Calculated properties

O vacancy in the near-interface region of the SiO2/4H-SiC stack with polar interfaces, model 3, 2.3 Å into amorphous SiO2 from interface 2 (C face, (000-1), of 4H-SiC), site bonded to 2 Si / HISS (remark: one site in one model; one charge is only metastable; the same calculation in HSE06 missed its lab check) / (+2/0) charge transition level above the VBM of 4H-SiC: -0.07 eV / (+1/0) charge transition level above the VBM of 4H-SiC: -0.39 eV
t-Hf0.5Zr0.5O2 (100) slab in vacuum (P42/nmc, 8 cation layers), indices in the a, b, c = 3.6, 3.6, 5.2 Å setting, Hf/Zr alternating plane by plane, after adsorption of 3 HF per side per 37 Å² cell / one-shot HSE06 on r2SCAN+rVV10 orbitals and geometries (remark: not checked against measurements; the bare film is only metastable; it may have no barrier to the lower form; sensitive to the arrangement of H; only metastable) / ionization potential change ΔI compared with the bare slab (bulk valence band top to vacuum level, both faces averaged): 0.41 eV
cubic hafnium mononitride (space group Fm-3m), free-standing (100) slab, 0.68 nm thick,, at 300 K, for charge transport in the [011] direction in a slab of 3 atomic planes / RPBE on rescaled r2SCAN geometries (remark: not checked against measurements) / ballistic-limit G/W (chemical potential shift Δμ = -0.2 eV): 6.65 G₀/nm / ballistic-limit G/W (chemical potential shift Δμ = -0.1 eV): 7.28 G₀/nm / ballistic-limit G/W (chemical potential shift Δμ = +0.1 eV): 9.19 G₀/nm / ballistic-limit G/W (chemical potential shift Δμ = +0.2 eV): 9.30 G₀/nm
β-Si3N4(0001) with 6.0 NH2 and 6.0 NH per nm², etch step (*N)SiF3 + HCl(g) + NH3(g) → *NH + NH3(g) + SiClF3(g) (HCl breaking the last Si-N back bond, with NH3 as the proton's relay; once the site has reacted with 2 HF), 1.50 nm² cell / HSE06-D3(BJ)//r2SCAN+rVV10 (remark: not checked against measurements) / reaction energy from separated reactants to separated products: -0.13 eV / ΔE_rxn from isolated reactants to adsorbed products (before desorption): -1.52 eV / energy cost of releasing both volatile products from the surface into the gas phase: 1.39 eV
(111) surface of TiN with a full NH overlayer where the next nitrogen layer would lie, F atom (in F5W; bonded to W; accepting 2 H bonds from N; one of 4 alike) of the adsorbed product of the step N-H* + WF6 → N-WF5* + HF, θ = 1.08 nm⁻² / RPBE ΔSCF on r2SCAN+rVV10 geometries (remark: not checked against measurements; an idealized termination; the product may have lower forms) / F 1s binding energy shift relative to F bonded to W in gas-phase WF6 (work function of the adsorbate-free surface added): -5.87 eV
polar orthorhombic HfO2 (space group Pca2_1) with 6.25% of the cations replaced by Ca and 6.25% by W, fully relaxed, single Hf28Ca2W2O64 SQS / r2SCAN+rVV10 / effective number of nearest neighbors of Ca: 6.7 / mean bond distance of Ca to its bonded neighbours: 2.290 Å / effective number of nearest neighbors of Hf: 6.7 / mean bond distance of Hf to its bonded neighbours: 2.128 Å / effective number of nearest neighbors of W: 6.3 / mean bond distance of W to its bonded neighbours: 1.971 Å
amorphous gallium zinc oxide with an atomic Ga:Zn ratio of 5:1, Ga atom (with a share of the trapped electrons; neighbours O at 1.89, 1.90 and 1.94 Å; nearest metal Ga at 2.49 Å; 1.51 Å from the defect) at an O vacancy (charge 0; the missing O was bonded to 3 Ga; nearest metals Ga at 1.5 Å, Ga at 1.5 Å, Ga at 2.4 Å, Ga at 2.9 Å and Ga at 3.3 Å) / LAK ΔSCF on r2SCAN geometries (remark: not checked against measurements; a learned potential made the glass) / XPS chemical shift ΔEb of the Ga 2p level relative to its mean in the defect-free film: -0.79 eV
interfacial diffusion of Si at the Cu(111)/β-Si3N4(0001) coincidence interface, periodic interface cell with 9:1 surface cells, 0° between the lattices, Si3N4 strain -0.3% × -0.3% / r²SCAN (remark: this method missed its lab check; an idealized interface; may depend on the cell's width) / Si interstitial(cy) migration barrier along [-101]: 1.78 eV / Si interstitial(cy) migration barrier along [1-21]: 1.78 eV
α-AlF3(01-12) (CN = 5 site), ligand transfer F* + SiCl2(CH3)2 → Cl* + SiFCl(CH3)2, which hands Cl to a top Al atom (originally bonded to 5 F), surface area of 1.92 nm² per cell / RPBE//r2SCAN+rVV10 (remark: not checked against measurements) / most strongly bound state energy found, relative to the isolated reactants: -0.46 eV
EtOH adsorbed on α-cristobalite SiO2(101) with 4.9 NH2 per nm², non-dissociative adsorption, θ = 0.61 nm⁻² / RPBE-D3//r2SCAN+rVV10 (remark: not checked against measurements; the surface is metastable, as it has a lower form) / E_slab+ads − E_slab − E_ads,free: -0.63 eV
SnS2 monolayer on a polar CuGaP2Se6 monolayer, √3×√3 overlayer rotated by 30° on a 1×1 polar layer strained to match it, the polar layer's out-of-plane polarization pointing away from SnS2, which sits on the face lacking Cu / rev-vdW-DF2 (remark: not checked against measurements) / E_VBM − E_vac (top side): -6.077 eV / CB edge position vs. top vacuum level: -5.416 eV
bixbyite indium sesquioxide (space group Ia-3), O_{i}–Ti_{In} complex, charge -1, C1 symmetry, local vibrational mode: the 3rd highest of 4 / r²SCAN (remark: its lab check passed, but had no case like this) / harmonic ¹⁶O → ¹⁸O isotope shift for the defect O atom: -4.1 cm^-1
zinc-blende carborundum, Li_{C}, Q = +1 e, N_unpaired = 2, Li shifted off the lattice site (quasi-interstitial with adjacent vacancy), free-carrier scattering omitted, N_defect = 1 x 10^20 cm^-3 / r2SCAN + T-matrix and Boltzmann transport (remark: this method missed its lab check on dopants that give free carriers; the defect's scattering is probably a little low; leaves out scattering by the defect's spin or reorientation; may not be converged in the phonon mesh; rough, as a distortion around the defect is nearly unstable) / phononic thermal conductivity kph at 200 K: 118 W/(m·K) / phononic thermal conductivity kph at 400 K: 94.9 W/(m·K) / phononic thermal conductivity kph at 600 K: 77.3 W/(m·K)
ZnSe (F-43m) with Cl on 1.56% of the Se sites (3.4×10²⁰ cm⁻³), periodic array of neutral dopants, at the undoped r2SCAN lattice, no spin-orbit coupling / r²SCAN (remark: not checked against measurements) / number of delocalised electrons contributed per dopant: 1
an extra Ta atom in hydrogenated amorphous silicon nitride (SiN:H) with 20% H, Fermi level at mid-gap / r2SCAN+rVV10 on r2SCAN geometries (remark: not checked against measurements; the glass is a bond-switching model) / preferred charge state: 1 e
single Ta-for-W substitution in a freestanding 2H-WSe2 monolayer strained in plane to εxx = εyy = +4% / r2SCAN+rVV10 + SOC (remark: a carrier spreads over the cell; such values missed their lab check) / (0/1-) CTL above the VBM: 0.38 eV / (0/1-) CTL below the CBM: 0.58 eV / (0/-1) transition level referenced to vacuum: -4.88 eV
Si–H bond scission by NH2O⁻(aq) in the SiGe model cluster SiH2(GeH3)–H, explicit solvation by 3 further H2O, 1 mol dm⁻³ etchant, by an associative mechanism / ωB97M-V/SMD//B3LYP-D4 (remark: this method missed its lab check) / relative Gibbs energy of the pre-reactive complex (25 °C, separated reactants as zero): 28.5 kJ mol⁻¹ / ΔG(separated reactants → intermediate adduct) at 25 °C: 5.7 kJ mol⁻¹ / Gibbs energy change from the separated reactants to transition state 2 (Si–H bond scission accompanied by hydrogen transfer) at 25 °C: 71.0 kJ mol⁻¹ / Gibbs free energy of the product complex relative to the separated reactants at 25 °C: -56.9 kJ mol⁻¹
shorted parallel-plate capacitor made of (0001)-oriented WZ Al0.67Sc0.33N and (111)-oriented, titanium-terminated TiN electrodes, 8 cation planes thick, ordered alloy with zigzag chains of the rarer cation, rock-salt TiN strained to fit the film, abrupt single-domain model, with Ta in place of the metal of the electrode's first plane at its top interface, polarized away from the top interface, planes counted from the interface that the polarization points away from / r2SCAN+rVV10 (remark: not checked against measurements; the electrode is strained by up to 5.6%; an electrode reconstructed) / layer-resolved out-of-plane cation–anion polar shift (cation layer 7): 0.53 Å / layer-resolved out-of-plane cation–anion polar shift (cation layer 8): 0.56 Å
Sn at the (20-21)[1-210] symmetric tilt boundary in hexagonal close-packed Ru, substitutional (Ru replaced), solute loading 4.18 atoms per nm² / r²SCAN / minimum Sn-Sn distance: 2.70 Å / nearest-neighbour Sn–Ru spacing (minimum): 2.72 Å / Q_Bader of solute Sn: 0.46 e / additional expansion perpendicular to the boundary plane vs. the clean boundary: 0.15 Å
palladium adatom on niobium (110) / transition-state theory on RPBE with r2SCAN+rVV10's prefactor (remark: the same calculation in r2SCAN+rVV10 missed its lab check on barriers) / adatom hop rate per path along the easy diffusion direction at 25 °C: 160000 s⁻¹ / adatom hop rate per path along the easy diffusion direction at 100 °C: 3.9e+06 s⁻¹ / adatom hop rate per path along the easy diffusion direction at 250 °C: 1.5e+08 s⁻¹ / adatom hop rate per path along the easy diffusion direction at 400 °C: 1.2e+09 s⁻¹
an N dangling bond (backed by three Ga) near the interface of Al2O3 on GaN(0001), 1.0 Å into the GaN from interface 2, the N face, (000-1), of GaN against Al2O3, total charge 0, reaction: N-H → bare N + H on a nearby anion / HSE06 + transition-state theory with a kT/h prefactor (remark: one path at one site in one model; not checked against measurements) / order of magnitude, log10(k/s⁻¹), of the forward rate with zero-point vibrational energy correction at 125 °C: -5.4 / order of magnitude, log10(k/s⁻¹), of the forward rate with zero-point vibrational energy correction at 400 °C: 2.3
WN (space group Pm-3m), dissolved Pd, rich limits set by the pure elements or spontaneous vacancies, ignoring other compounds / RPBE on r2SCAN geometries (remark: not checked against measurements) / equilibrium activation energy for diffusion by the interstitial mechanism, relative to its most stable site (W-rich limit): 4.57 eV / equilibrium activation energy for diffusion by the interstitial mechanism, relative to its most stable site (N-rich limit): 4.91 eV
amorphous InGaZnO4 with 6.9 OH/nm², band of the bend of OH bonded to two Zn (the higher in wavenumber of 2 such; one mode per cell) at the reacting site before the step O-H* + O-WF5* → (O)2WF4* + HF (earlier: WF6 binds at O-H and loses F as HF), in-plane cell area of 1.2 nm² / rev-vdW-DF2 (remark: such values missed their lab check in r2SCAN+rVV10; one small patch, and a learned potential made the glass) / harmonic vibrational wavenumber ν̃: 890 cm^-1
elementary step CH3CH(CH3)OH* → CH3C(CH3)OH* + H* on CH2CHCHCH2-covered Mo(110) with 1.8 preadsorbed CH2CHCHCH2 per nm², in-plane cell area 1.12 nm² / harmonic transition-state theory on rev-vdW-DF2 (remark: this method missed its lab check on clean surfaces' barriers; the layer has a lower arrangement that the search missed; any barrier to entering the layer is left out; may be too fast, as any rise to the separated fragments isn't counted) / log10 of the reactive sticking coefficient at 300 °C, neglecting site blocking by the layer: -4.5
amorphous indium zinc oxide with an atomic In:Zn ratio of 1:3, Zn atom (bonded to 4 O; 2.61 Å from the defect) at interstitial H (charge -1; as a hydroxyl; nearest metals Zn at 2.5 Å, Zn at 2.6 Å, Zn at 2.7 Å, Zn at 2.7 Å and In at 2.9 Å) / r²SCAN (remark: not checked against measurements; a learned potential made the glass; it may ionize in a larger cell; metals trap two of the electrons, and in HSE06 such forms are almost never as stable as charge +1; includes a lasting rearrangement of the glass; without the cell's charged background, about 0.2 eV higher per unit of positive charge; with the core hole its sign may differ) / initial-state Zn 1s binding energy relative to the average for zinc in the defect-free film: -0.05 eV / initial-state Zn 1s core-level binding energy shift relative to the same atom in the defect-free structure: -0.08 eV
[Rh(NH3)5(H2O)]³⁺ + NH3 ⇌ [Rh(NH3)6]³⁺ + H2O in water / ωB97M-V/SMD//B3LYP-D4 with no outer waters (remark: this method missed its lab check; the method's mean absolute error on like measurements is 9.3 log units) / log10 of the association constant at 25 °C: 9.4 / standard Gibbs free energy of reaction at 25 °C: -53.9 kJ mol⁻¹
amorphous indium gallium oxide with an atomic In:Ga ratio of 1:2, O atom (bonded to 1 In and 2 Ga; 2.76 Å from the defect) at interstitial H (charge -1; as H on metal; nearest metals Ga at 1.5 Å, In at 2.7 Å, Ga at 2.8 Å, Ga at 3.5 Å and Ga at 3.6 Å) / r²SCAN (remark: not checked against measurements; a learned potential made the glass; usually not the lowest form at this charge; includes a lasting rearrangement of the glass; without the cell's charged background, about 0.2 eV higher per unit of positive charge; with the core hole its sign may differ) / initial-state O 1s binding energy relative to the average for oxygen in the defect-free film: 0.19 eV / initial-state O 1s core-level binding energy shift relative to the same atom in the defect-free structure: -0.21 eV
the gas-phase oxygen transfer IrCp + N2O → IrOCp + N2 / ωB97X-D3(BJ) / Hirshfeld charge of Ir in the first reactant: 0.05 e / second reactant's reacting N–O bond length: 1.18 Å / N-O Mayer BO (reacting bond, reactant 2): 1.74 / q_Hirshfeld(N) at the reaction site in reactant 2: 0.22 e
initially bare monoclinic HfO2(-111), then modified (O replaced by 2 Br: 0.8 per nm²), recoil ejection of HfBr from the surface, kick along the outward normal to the group HfBr as a whole with ligands that it shared with its neighbours, which has 6 Hf-O and 1 Br-Hf bonds to the surface and whose Hf lies 2.67 Å below the highest atom, 1.31 nm² cell at 0 K, one trajectory after a recoil of 20.61 eV, the departing fragment being the kicked atoms with any ligands that hung on them, less any that have broken away / r2SCAN molecular dynamics / total on-site magnetic moment of the departing fragment's atoms at 14.54 fs: 0.00 μB / total on-site magnetic moment of the departing fragment's atoms at 29.54 fs: 0.00 μB / total on-site magnetic moment of the departing fragment's atoms at 43.29 fs: 0.00 μB / total on-site magnetic moment of the departing fragment's atoms at 60.76 fs: 0.00 μB / total on-site magnetic moment of the departing fragment's atoms at 78.48 fs: 0.00 μB / total on-site magnetic moment of the departing fragment's atoms at 99.48 fs: 0.00 μB
otherwise clean GaAs(110) surface, reaction C2H5* + H* → C2H6(g) (recombinative desorption) at two top atoms that face each other across a trough (Ga-C2H5 and As-H), A = 1.35 nm² per surface cell / r2SCAN+rVV10 (remark: this method missed its lab check on barriers) / energy barrier: 1.04 eV / reverse barrier from the adsorbed products: 1.85 eV
baddeleyite (zirconium oxide), Sr_{Zr}–Nb_{Zr} complex, spin-1/2 center with charge 0 and roughly C1 symmetry / DD-PBE0 on HSE06 geometries (remark: this charge is never the stable one) / integrated spin density summed over all Nb sites: 0.00 electrons / integrated spin density summed over all O sites: 1.01 electrons / integrated spin density summed over all Sr sites: 0.02 electrons / integrated spin density summed over all Zr sites: -0.03 electrons
amorphous In-Ga oxide (In:Ga = 1:5), In atom (bonded to 6 O; 2.67 Å from the defect) at interstitial H (charge -1; as a hydroxyl; nearest metals Ga at 2.2 Å, Ga at 2.4 Å, In at 2.7 Å, In at 3.0 Å and Ga at 3.2 Å) / r²SCAN (remark: such values missed their lab check, which had only other elements; a learned potential made the glass; metals trap two of the electrons, and in HSE06 such forms are almost never as stable as charge +1; includes a lasting rearrangement of the glass) / indium-115 quadrupolar coupling C_Q: 173 MHz / η (EFG): 0.77